Relaxed structures from a DFT study of S on C's site at the 30° Shockley partial in C (Fd-3m)

They can include metastable forms and reference structures, such as a clean host or a free molecule. Learned potentials proposed many of the starting structures, and made any amorphous part.

The defect in the dipole's cell (C575S, charge -2), relaxed in r2SCAN:
576
Lattice="13.4648 -12.3769 0.6472 12.7765 12.3769 -0.4994 0 0 10.0687" pbc="T T T"
C 7.854 5.923 -0.179
C 10.809 3.855 -0.059
C 16.617 4.381 -0.07
C 12.253 5.913 -0.057
C 16.608 5.912 -0.083
C 9.325 6.436 -0.115
C 13.708 6.424 -0.051
C 18.054 6.43 -0.124
C 9.337 7.99 -0.101
C 10.815 8.495 -0.051
C 9.401 1.783 -0.023
C 13.769 1.801 0.015
C 10.845 2.311 -0.016
C 15.205 2.321 -0.005
C 15.176 3.861 -0.041
C 12.263 4.371 -0.046
C 13.718 7.964 -0.039
C 15.17 8.471 -0.046
C 10.856 10.041 -0.007
C 15.197 10.01 -0.011
C 12.335 10.551 0.023
C 8.119 -0.295 0.138
C 12.395 -0.263 0.09
C 9.509 0.235 0.081
C 13.826 0.256 0.072
C 8.145 -1.857 0.211
C 16.839 -1.787 0.177
C 18.371 -4.372 0.31
C 6.737 -3.945 0.315
C 6.737 -2.458 0.307
C 5.28 -4.431 0.377
C 19.834 -3.849 0.381
C 19.816 -2.288 0.354
C 3.855 -1.86 0.467
C 21.324 -1.847 0.541
C 3.892 -0.282 0.558
S 21.202 -0.109 0.566
C 2.513 0.251 0.619
C 2.637 1.815 0.739
C 25.893 -0.259 0.754
C 24.477 0.273 0.776
C 4.135 2.317 0.803
C 4.165 3.864 0.864
C 21.662 2.342 1.002
C 21.68 3.885 1.006
C 5.645 4.361 0.977
C 7.12 6.448 1.045
C 8.605 3.845 1.136
C 18.783 4.408 1.12
C 18.78 5.928 1.111
C 6.03 -0.437 1.204
C 7.185 1.746 1.154
C 20.197 1.895 1.184
C 8.638 2.297 1.187
C 17.364 2.34 1.219
C 12.998 3.856 1.224
C 17.345 3.876 1.179
C 10.067 4.369 1.176
C 14.444 4.372 1.216
C 10.059 5.917 1.163
C 14.434 5.909 1.204
C 11.523 6.429 1.194
C 15.883 6.422 1.187
C 11.535 7.975 1.209
C 15.889 7.954 1.194
C 13 8.483 1.229
C 14.567 -0.257 1.34
C 11.656 0.251 1.338
C 15.992 0.267 1.319
C 11.589 1.795 1.268
C 15.938 1.811 1.258
C 13.03 2.315 1.261
C 13.038 10.026 1.269
C 14.497 10.538 1.274
C 11.761 -10.538 1.372
C 13.216 -10.027 1.38
C 13.246 -8.485 1.427
C 14.707 -7.975 1.445
C 13.234 -3.862 1.447
C 13.199 -2.321 1.414
C 10.289 -1.819 1.424
C 14.639 -1.802 1.408
C 10.228 -0.274 1.365
C 18.802 -0.213 1.385
C 7.35 0.201 1.356
C 10.353 -7.971 1.467
C 10.354 -6.436 1.481
C 14.715 -6.432 1.467
C 11.802 -5.918 1.462
C 16.177 -5.921 1.5
C 11.789 -4.38 1.455
C 16.165 -4.375 1.492
C 8.888 -3.887 1.5
C 17.623 -3.854 1.533
C 8.863 -2.349 1.47
C 17.585 -2.311 1.49
C 19.031 -1.761 1.528
C 19.117 -6.451 1.62
C 7.456 -5.942 1.563
C 7.452 -4.421 1.559
C 6.012 -1.911 1.553
C 20.589 -4.366 1.686
C 4.558 -3.917 1.658
C 4.576 -2.394 1.672
C 20.037 0.441 1.72
C 22.074 -3.861 1.791
C 22.106 -2.306 1.839
C 4.744 0.213 1.793
C 23.6 -1.799 1.9
C 1.793 -0.27 1.858
C 0.377 0.26 1.891
C 23.726 -0.231 2.021
C 4.871 1.766 2.058
C 22.389 0.369 2.178
C 22.401 1.873 2.225
C 6.39 2.249 2.304
C 6.387 3.825 2.285
C 20.955 4.416 2.296
C 7.855 5.92 2.338
C 19.474 2.466 2.409
C 19.49 3.944 2.373
C 7.859 4.357 2.356
C 16.616 4.382 2.448
C 16.608 5.914 2.434
C 9.325 6.435 2.402
C 18.055 6.432 2.393
C 9.335 7.992 2.416
C 9.392 1.781 2.497
C 13.769 1.801 2.533
C 18.063 1.854 2.493
C 10.842 2.308 2.502
C 15.203 2.321 2.514
C 10.807 3.853 2.458
C 15.175 3.861 2.477
C 12.262 4.369 2.471
C 12.252 5.912 2.459
C 13.709 6.424 2.465
C 13.72 7.965 2.477
C 10.811 8.496 2.465
C 15.176 8.474 2.47
C 10.847 10.043 2.509
C 15.21 10.015 2.504
C 12.328 10.551 2.541
C 13.922 -10.549 2.625
C 12.4 -0.263 2.607
C 16.683 -0.245 2.62
C 9.471 0.238 2.612
C 13.828 0.256 2.59
C 18.05 0.28 2.587
C 11.058 -10.001 2.668
C 15.393 -10.035 2.652
C 11.078 -8.474 2.706
C 15.429 -8.493 2.705
C 12.526 -7.964 2.698
C 12.531 -6.428 2.716
C 13.984 -5.916 2.721
C 9.619 -4.392 2.746
C 13.97 -4.376 2.715
C 11.058 -3.869 2.715
C 15.421 -3.861 2.729
C 11.026 -2.329 2.684
C 15.38 -2.32 2.693
C 8.123 -1.838 2.733
C 12.46 -1.808 2.662
C 16.819 -1.793 2.704
C 8.029 -0.303 2.666
C 16.903 -7.989 2.756
C 8.183 -6.444 2.796
C 16.913 -6.437 2.776
C 9.629 -5.924 2.754
C 18.383 -5.924 2.843
C 18.377 -4.361 2.828
C 6.718 -3.902 2.836
C 6.705 -2.356 2.827
C 5.277 -4.421 2.894
C 19.853 -3.828 2.896
C 19.844 -2.252 2.872
C 3.89 -1.859 2.981
C 21.389 -1.755 3.086
C 3.998 -0.302 3.062
C 2.561 0.246 3.118
C 20.215 0.447 3.235
C 2.649 1.811 3.25
C 25.882 -0.26 3.28
C 21.574 -0.192 3.313
C 24.463 0.27 3.309
C 4.141 2.31 3.315
C 4.169 3.861 3.377
C 21.671 2.412 3.505
C 21.682 3.921 3.529
C 5.648 4.36 3.492
C 20.234 1.924 3.584
C 18.777 5.935 3.639
C 7.12 6.45 3.56
C 7.162 1.738 3.679
C 8.631 2.29 3.706
C 17.353 2.345 3.745
C 8.602 3.841 3.654
C 12.997 3.856 3.741
C 17.339 3.882 3.705
C 10.066 4.365 3.692
C 14.443 4.372 3.734
C 18.778 4.42 3.651
C 10.059 5.914 3.678
C 14.434 5.909 3.721
C 11.523 6.427 3.709
C 15.881 6.422 3.704
C 11.536 7.973 3.723
C 15.887 7.953 3.712
C 13.002 8.481 3.743
C 18.918 -0.204 3.816
C 11.658 0.25 3.848
C 11.59 1.795 3.784
C 15.928 1.813 3.787
C 13.03 2.314 3.778
C 13.041 10.024 3.781
C 14.501 10.537 3.786
C 11.756 -10.539 3.896
C 13.213 -10.026 3.901
C 13.244 -8.484 3.945
C 13.196 -2.322 3.934
C 10.291 -1.819 3.936
C 14.634 -1.803 3.929
C 10.233 -0.274 3.873
C 14.557 -0.257 3.873
C 7.276 0.2 3.939
C 15.972 0.265 3.855
C 10.353 -7.956 3.987
C 14.706 -7.974 3.964
C 10.356 -6.428 4
C 14.715 -6.43 3.985
C 11.803 -5.914 3.98
C 16.179 -5.918 4.017
C 11.789 -4.378 3.974
C 16.168 -4.371 4.009
C 8.889 -3.886 4.011
C 13.234 -3.862 3.965
C 17.631 -3.847 4.049
C 8.866 -2.349 3.981
C 17.597 -2.296 4.003
C 19.064 -1.74 4.031
C 19.119 -6.45 4.135
C 7.455 -5.938 4.074
C 7.452 -4.42 4.067
C 20.591 -4.359 4.201
C 4.554 -3.92 4.181
C 4.567 -2.401 4.208
C 5.988 -1.907 4.163
C 22.072 -3.858 4.306
C 22.101 -2.303 4.358
C 23.601 -1.809 4.426
C 1.807 -0.272 4.362
C 4.668 0.219 4.376
C 0.39 0.258 4.394
C 5.978 -0.433 4.526
C 23.699 -0.246 4.551
C 22.25 0.302 4.617
C 4.851 1.775 4.586
C 22.356 1.86 4.714
C 6.383 2.261 4.822
C 6.384 3.828 4.803
C 20.958 4.421 4.815
C 19.525 2.364 4.899
C 19.513 3.903 4.882
C 7.858 4.357 4.872
C 7.855 5.921 4.854
C 9.326 6.434 4.916
C 18.052 6.434 4.912
C 9.339 7.986 4.93
C 9.401 1.781 5.011
C 18.104 1.836 4.992
C 10.844 2.31 5.018
C 15.199 2.323 5.034
C 10.809 3.853 4.976
C 15.173 3.863 4.996
C 12.262 4.369 4.988
C 16.613 4.386 4.967
C 12.253 5.911 4.976
C 16.606 5.916 4.953
C 13.708 6.423 4.982
C 13.719 7.962 4.994
C 10.817 8.49 4.98
C 15.171 8.471 4.988
C 10.859 10.032 5.024
C 15.198 10.009 5.022
C 13.928 -10.55 5.137
C 12.392 -0.263 5.128
C 16.748 -0.243 5.115
C 9.509 0.235 5.116
C 13.819 0.256 5.111
C 18.185 0.295 5.069
C 13.766 1.801 5.054
C 12.336 10.546 5.053
C 11.041 -10.018 5.183
C 15.398 -10.037 5.165
C 11.069 -8.478 5.224
C 15.431 -8.493 5.219
C 12.523 -7.968 5.215
C 12.53 -6.429 5.233
C 13.985 -5.916 5.238
C 13.972 -4.375 5.232
C 11.056 -3.868 5.233
C 15.425 -3.858 5.246
C 11.023 -2.329 5.202
C 15.387 -2.314 5.208
C 8.146 -1.857 5.246
C 12.456 -1.808 5.18
C 16.835 -1.786 5.216
C 8.12 -0.298 5.173
C 16.905 -7.99 5.271
C 8.18 -6.435 5.317
C 16.914 -6.437 5.292
C 9.627 -5.92 5.273
C 9.616 -4.389 5.264
C 18.379 -4.359 5.344
C 6.738 -2.457 5.341
C 18.384 -5.923 5.359
C 5.28 -4.429 5.412
C 6.737 -3.943 5.35
C 19.852 -3.826 5.412
C 19.848 -2.249 5.395
C 3.857 -1.861 5.5
C 21.374 -1.765 5.619
C 3.897 -0.282 5.59
C 2.521 0.25 5.649
C 25.895 -0.263 5.778
C 24.476 0.265 5.807
C 2.641 1.816 5.771
C 4.138 2.317 5.836
C 21.507 -0.211 5.871
C 4.167 3.864 5.897
C 21.671 2.392 6.024
C 21.683 3.913 6.044
C 5.647 4.36 6.011
C 18.78 5.932 6.149
C 7.121 6.448 6.076
C 6.031 -0.438 6.239
C 7.185 1.744 6.187
C 20.229 1.908 6.159
C 8.638 2.295 6.221
C 8.605 3.843 6.17
C 17.346 3.88 6.214
C 10.068 4.367 6.209
C 18.784 4.413 6.157
C 10.06 5.915 6.195
C 14.434 5.91 6.239
C 11.525 6.427 6.227
C 15.883 6.424 6.222
C 11.538 7.97 6.241
C 15.889 7.955 6.229
C 11.588 1.795 6.304
C 15.941 1.813 6.294
C 13.029 2.314 6.297
C 17.37 2.344 6.251
C 12.997 3.857 6.26
C 14.444 4.373 6.252
C 13.003 8.48 6.261
C 13.043 10.022 6.299
C 14.502 10.537 6.305
C 11.761 -10.542 6.405
C 13.218 -10.028 6.411
C 13.199 -2.32 6.45
C 14.64 -1.801 6.443
C 10.226 -0.275 6.401
C 14.569 -0.256 6.379
C 18.886 -0.2 6.362
C 7.351 0.2 6.39
C 11.654 0.25 6.375
C 15.998 0.267 6.357
C 13.246 -8.485 6.46
C 10.354 -7.96 6.504
C 14.708 -7.975 6.479
C 10.356 -6.429 6.517
C 14.716 -6.431 6.501
C 11.803 -5.915 6.497
C 16.18 -5.919 6.534
C 11.79 -4.378 6.491
C 16.168 -4.37 6.525
C 8.888 -3.886 6.536
C 13.235 -3.861 6.482
C 8.864 -2.35 6.505
C 17.597 -2.298 6.521
C 10.289 -1.819 6.459
C 20.217 0.436 6.483
C 7.456 -5.936 6.6
C 7.451 -4.418 6.596
C 17.631 -3.847 6.565
C 6.013 -1.911 6.588
C 19.056 -1.747 6.553
C 19.119 -6.45 6.653
C 20.594 -4.362 6.716
C 4.558 -3.916 6.694
C 4.576 -2.393 6.707
C 22.08 -3.869 6.819
C 4.746 0.212 6.828
C 22.114 -2.325 6.869
C 23.622 -1.821 6.933
C 1.804 -0.271 6.884
C 0.397 0.258 6.912
C 23.763 -0.257 7.037
C 22.373 0.277 7.074
C 4.872 1.765 7.092
C 22.399 1.853 7.212
C 6.389 2.248 7.336
C 6.387 3.824 7.318
C 20.961 4.421 7.331
C 19.51 2.443 7.416
C 19.504 3.932 7.401
C 7.858 4.356 7.389
C 7.855 5.92 7.371
C 9.326 6.433 7.434
C 18.056 6.43 7.429
C 9.34 7.983 7.447
C 9.392 1.781 7.532
C 18.095 1.848 7.509
C 10.841 2.308 7.537
C 15.208 2.322 7.548
C 10.808 3.853 7.493
C 15.177 3.862 7.512
C 12.262 4.37 7.506
C 16.619 4.382 7.483
C 12.253 5.912 7.494
C 16.609 5.914 7.469
C 13.709 6.425 7.5
C 13.721 7.965 7.512
C 10.818 8.487 7.498
C 15.176 8.474 7.505
C 10.861 10.028 7.542
C 15.21 10.015 7.538
C 12.401 -0.262 7.643
C 16.728 -0.239 7.636
C 9.469 0.237 7.646
C 13.832 0.257 7.624
C 18.124 0.293 7.583
C 13.773 1.802 7.568
C 12.34 10.545 7.57
C 13.932 -10.55 7.653
C 11.062 -10.017 7.693
C 15.399 -10.035 7.682
C 11.077 -8.478 7.738
C 15.432 -8.492 7.738
C 12.527 -7.967 7.73
C 12.532 -6.428 7.749
C 13.972 -4.374 7.749
C 11.059 -3.868 7.75
C 11.027 -2.329 7.718
C 15.388 -2.314 7.724
C 12.46 -1.807 7.696
C 16.833 -1.786 7.733
C 8.028 -0.304 7.7
C 16.905 -7.988 7.789
C 8.184 -6.44 7.834
C 16.914 -6.436 7.81
C 9.63 -5.922 7.79
C 13.986 -5.915 7.755
C 9.619 -4.391 7.781
C 15.425 -3.857 7.762
C 8.122 -1.839 7.768
C 18.384 -5.923 7.875
C 5.278 -4.421 7.931
C 18.381 -4.359 7.86
C 6.718 -3.902 7.872
C 19.856 -3.828 7.926
C 6.705 -2.357 7.862
C 19.859 -2.257 7.904
C 3.891 -1.859 8.016
C 21.41 -1.779 8.111
C 3.999 -0.302 8.097
C 2.563 0.245 8.151
C 20.298 0.413 8.21
C 25.914 -0.263 8.289
C 21.646 -0.227 8.272
C 24.521 0.261 8.312
C 2.65 1.81 8.283
C 4.141 2.309 8.349
C 4.168 3.86 8.412
C 21.696 2.388 8.52
C 5.647 4.358 8.526
C 20.271 1.881 8.594
C 21.692 3.907 8.555
C 7.12 6.447 8.594
C 7.163 1.737 8.716
C 8.63 2.29 8.741
C 8.602 3.842 8.689
C 17.348 3.876 8.736
C 10.066 4.367 8.728
C 18.787 4.405 8.683
C 10.059 5.916 8.714
C 18.782 5.927 8.672
C 11.524 6.428 8.746
C 15.882 6.422 8.739
C 15.887 7.953 8.748
C 18.985 -0.21 8.817
C 11.591 1.796 8.818
C 15.943 1.812 8.814
C 13.032 2.315 8.812
C 17.372 2.34 8.772
C 12.998 3.856 8.776
C 14.445 4.372 8.768
C 14.434 5.909 8.756
C 11.537 7.972 8.761
C 13.002 8.482 8.779
C 13.042 10.025 8.817
C 14.502 10.538 8.822
C 11.78 -10.544 8.918
C 13.225 -10.026 8.926
C 10.233 -0.273 8.908
C 14.571 -0.256 8.9
C 11.659 0.25 8.883
C 15.999 0.266 8.879
C 13.249 -8.484 8.977
C 10.358 -7.961 9.019
C 14.708 -7.973 8.996
C 10.358 -6.43 9.033
C 14.717 -6.43 9.018
C 11.804 -5.915 9.014
C 11.79 -4.379 9.008
C 16.17 -4.369 9.042
C 8.889 -3.887 9.047
C 13.235 -3.861 8.999
C 8.865 -2.35 9.016
C 13.2 -2.32 8.967
C 17.605 -2.295 9.033
C 10.29 -1.819 8.97
C 14.64 -1.801 8.961
C 7.275 0.2 8.974
C 7.457 -5.942 9.109
C 16.179 -5.918 9.05
C 7.452 -4.422 9.102
C 17.633 -3.847 9.081
C 19.082 -1.75 9.064
C 19.118 -6.452 9.17
C 20.589 -4.366 9.236
C 4.554 -3.921 9.216
C 4.566 -2.401 9.243
C 5.987 -1.907 9.198
C 22.077 -3.87 9.338
C 22.104 -2.326 9.38
C 1.807 -0.271 9.398
C 4.665 0.219 9.412
C 0.393 0.259 9.427
C 23.622 -1.816 9.452
C 23.792 -0.258 9.532
C 22.462 0.296 9.458
C 5.975 -0.435 9.562
C 4.849 1.775 9.622
C 22.424 1.832 9.699
C 6.383 3.829 9.838
C 20.963 4.401 9.847
C 6.382 2.259 9.859
C 19.534 2.33 9.944
C 19.521 3.882 9.916
C 7.857 4.358 9.907
C 18.112 1.826 10.025
C 16.758 -0.244 10.139
C 18.203 0.297 10.1
C 13.93 -10.55 10.17
C 11.068 -10.015 10.203
C 15.398 -10.037 10.2
C 12.527 -7.967 10.248
C 11.023 -2.328 10.236
C 15.39 -2.313 10.24
C 12.458 -1.807 10.213
C 11.078 -8.479 10.254
C 15.431 -8.494 10.254
C 16.903 -7.992 10.305
C 12.532 -6.429 10.267
C 16.912 -6.44 10.327
C 9.628 -5.925 10.306
C 13.986 -5.915 10.272
C 9.616 -4.392 10.298
C 13.973 -4.374 10.266
C 11.056 -3.869 10.267
C 15.426 -3.858 10.279
C 8.182 -6.446 10.35
C 18.379 -5.929 10.393
